Q: What does r2SCAN+rVV10 shifted to the HSE06 gap give for C30H48O in P1?
A: The static index of refraction (electronic only) is 1.64, the ε∞ is 2.70, the refractive index at a wavelength of 589 nm is 1.66, the birefringence in the long-wavelength limit is 0.027, the Δn at 589 nm is 0.031 and the Abbe coefficient is 59.